Simulation summary

PBEsol ΔSCF on r2SCAN+rVV10 geometries predicts that a C atom (bonded to N and 3 C; one of 2 alike) of intact adsorbed W(NtBu)2(NMe2)2 on clean Mo(110) surface (θ = 0.65 nm⁻²) (remark: its lab check passed, but had no case like this; partly dissociated, with a bond stretched by over 18%; at best metastable, as a reacted form is lower) has an E_B(C 1s) (E_F = 0, calibrated to one experimental line) of 286.01 eV.
r2SCAN ΔSCF on r2SCAN+rVV10 geometries gives a C atom (bonded to H, 2 C and Hf; one of 10 alike) of intact adsorbed HfCp2Cl2 on hydroxylated monoclinic HfO2(-111), with 2.3 terminal OH and 2.3 bridging OH per nm² (coverage 0.76 per nm²) (remark: its lab check passed, but had no case like this) an E_B(C 1s) (adsorbate-free surface E_vac = 0, calibrated to one experimental line) of 289.61 eV.
r2SCAN ΔSCF on r2SCAN+rVV10 geometries predicts that a C atom (bonded to 3 H and C; one of 2 alike) of intact adsorbed iPrOH on clean Cu(100) surface (θ = 0.99 nm⁻²) (remark: the hole is probably overscreened in this small cell) has an E_B(C 1s) (E_F = 0, calibrated to one experimental line) of 285.66 eV.
r2SCAN ΔSCF on r2SCAN+rVV10 geometries predicts that a C atom (in C2H6N; bonded to 3 H and N; one of 2 alike) of reacted Sn(NMe2)4 (split into C6H18N3Sn (on Ge) and C2H6N (on Ge)) on bare (100)-oriented germanium surface with asymmetric dimers in a primitive (2×2) pattern (θ = 0.78 nm⁻²) (remark: its lab check passed, but had no case like this; other products may be lower) has an E_B(C 1s) (adsorbate-free surface E_vac = 0, calibrated to one experimental line) of 289.86 eV.